First-principles data

## HfZrSe₄ (010) [No. 11], film 5.9 angstroms in thickness
DFT-PBEsol results
electron affinity: 4.29 eV

## zinc-blende tin carbide (110), d_slab = 9.0 Å, hydrogen termination
HSE06@PBE results
electron affinity: 2.42 eV

## BiSbSeTe₂ [No. 12], 2D slab, 1-layer slab
DFT (LDA) results
electron affinity: 4.69 eV

## 4H-zinc sulfide (112̄0), film 3.8 angstroms in thickness
DFT-PBEsol results
electron affinity: 3.17 eV
measured: ZnS (cubic, F-43m): electron affinity 3.9 eV (298 K)

## rhombohedral molybdenum disulfide, 2D slab, thickness of 2 layers
revPBE results
remark: doubtful
electron affinity: 4.20 eV
measured: MoS2 (P63/mmc): electron affinity 4 eV

## GeBi2Te4 [R3m], sheet, 1 layer
DFT (LDA) results
remark: doubtful
electron affinity: 4.92 eV

## Ga₃AlAs₄ (010) [No. 8], film 7.9 angstroms in thickness
PBE0@PBE results
electron affinity: 3.26 eV

## carobbiite (potassium fluoride), (001) slab, film 8.1 angstroms in thickness
DFT-PBEsol results
electron affinity: 0.79 eV